Simulation summary

r2SCAN predicts that TlGdMo2O8 [P-3m1] has an electron mass (in the ab plane) of 1.1 m_e.
r²SCAN+rVV10 gives Rb3Au3Sb2 [R-3m] a mean electron mass of 0.31 m_e.
r2SCAN gives TaRhCu [Imm2] a colour CIELAB (L*) of 76, a colour CIELAB (a*) of 2, a colour CIELAB (b*) of -2 and a colour CIELAB (C*) of 2.
r2SCAN predicts that NpP2BrO8 [P-1] has a mean Bader charge (Np) of 2.92 e, a mean Bader charge (P) of 3.88 e, a mean Bader charge (Br) of 0.39 e and a mean Bader charge (O) of -1.38 e.
r²SCAN+rVV10 predicts that Nb2CS2 [R-3m] has an elastic constant (C11) of 285 GPa, an elastic constant (C12) of 61.5 GPa, an elastic constant (C13) of 24.3 GPa, an elastic constant (C33) of 62.9 GPa, an elastic constant (C44) of 18.2 GPa and an elastic constant (C14) of -6.4 GPa.
r²SCAN shifted to the HSE06 gap gives GdScO3 [Imma] an onset of direct absorption at 1 per μm of 5.60 eV, a calculated onset above band gap of 0.26 eV, an onset of direct absorption at 10 per μm of 5.82 eV, a direct absorption at 589 nm of 0.00 per μm and an efficiency of an ideal solar cell 0.5 μm thick by direct absorption of 0.0 %.
r²SCAN+rVV10 shifted to the HSE06 gap gives CsTl2CaCl5 [Immm] a refractive index at long wavelengths of 1.80, an electronic permittivity of 3.24, a refractive index at 589 nm of 1.84, a birefringence at long wavelengths of 0.049, a birefringence at 589 nm of 0.055 and a Abbe number of 28.
r²SCAN+U predicts that BiMnVO5 [P-1] has a mean electron mass of 3.10 m_e.
r2SCAN predicts that La2YCuS5 [Pnma] has a shear modulus of 38.5 GPa, a Young's modulus of 99.8 GPa, a Poisson ratio of 0.30, a density of 4.89 g/cm³, a hydrostatic bulk modulus of 80.7 GPa and a universal anisotropy index of 0.17.
r²SCAN shifted to the HSE06 gap gives Be2(BO3)Br [R-3c] a refractive index at long wavelengths of 1.65, an electronic permittivity of 2.71, a refractive index at 589 nm of 1.66, a birefringence at long wavelengths of 0.072, a birefringence at 589 nm of 0.078 and a Abbe number of 54.
r2SCAN gives Sc3RhIn3Ge2 [P-62m] an interband ε2 (0.5 eV) of 11, an interband ε2 (0.75 eV) of 8.8, an interband ε2 (1 eV) of 20, an interband ε2 (1.25 eV) of 20, an interband ε2 (1.5 eV) of 21 and an interband ε2 (2 eV) of 20.
r2SCAN predicts that Y3Co2Ni7 [R-3m] has a net moment of 0.4 μB/atom.
r2SCAN predicts that HfRh3Si2 [C2/m] has a states at Fermi level with spin-orbit coupling of 0.48 per eV per atom and a cohesive energy with spin-orbit coupling of 6.10 eV/atom.
r²SCAN+rVV10 predicts that Cs2CaPaS4 [P2/m] has a mean electron mass of 0.74 m_e.
r2SCAN gives Ru3Si [P4/mmm] a nearest neighbours (Ru–Si) of 2.46 Å and a nearest neighbours (Ru–Ru) of 2.71 Å.
r2SCAN predicts that ZnGa3Al12 [P4/mmm] has an interband ε2 (0.5 eV) of 202, an interband ε2 (0.75 eV) of 84, an interband ε2 (1 eV) of 33, an interband ε2 (1.25 eV) of 18, an interband ε2 (1.5 eV) of 25 and an interband ε2 (2 eV) of 29.
r²SCAN+U gives Ca2MnTiO6 [P21/c] an elastic constant (C44) of 127 GPa, an elastic constant (C55) of 115 GPa, an elastic constant (C66) of 117 GPa, an elastic constant (C15) of -2.4 GPa, an elastic constant (C25) of -2.9 GPa and an elastic constant (C35) of 5.4 GPa.
r2SCAN predicts that Fe4Co5 [I4/mmm] has a colour CIELAB (L*) of 76, a colour CIELAB (a*) of 3, a colour CIELAB (b*) of 1 and a colour CIELAB (C*) of 3.
HSE06 predicts that La5C2I9 [P-1] has a calculated least direct gap of 2.00 eV, a calculated band gap with spin-orbit coupling of 1.99 eV and a calculated least direct gap with spin-orbit coupling of 1.99 eV.
r2SCAN gives Ho5Ru19P12 [P-62m] a resistivity times mean free path along worst axis of 70.9 ×10⁻¹⁶ Ω m².
r²SCAN+rVV10 predicts that C12H12CdI2N6 [P-1] has a mean Bader basin volume (Cd) of 17.4 Å³, a mean Bader basin volume (C) of 9.5 Å³, a mean Bader basin volume (N) of 14.9 Å³, a mean Bader basin volume (H) of 6.3 Å³ and a mean Bader basin volume (I) of 47.2 Å³.
r²SCAN shifted to the HSE06 gap predicts that K2PtRh2O6 [C2/m] has a refractive index at long wavelengths of 2.25, an electronic permittivity of 5.06, a refractive index at 589 nm of 2.36, a birefringence at long wavelengths of 0.386, a birefringence at 589 nm of 0.463 and a Abbe number of 15.
r²SCAN+SOC gives Tl2GeO3 [Cmc21] a valence spin splitting of 1 meV, a conduction spin splitting of 0.00 meV and a conduction spin splitting coefficient α of 0.12 eV Å.
r2SCAN predicts that ScRh5In4 [P4/mmm] has a plasma frequency of 3.69 eV, a rms Fermi velocity of 3.81 ×10⁵ m/s, a resistivity times mean free path of 17.1 ×10⁻¹⁶ Ω m², a lowest plasma frequency of 2.90 eV, a highest plasma frequency of 4.03 eV and a resistivity times mean free path along best axis of 13.3 ×10⁻¹⁶ Ω m².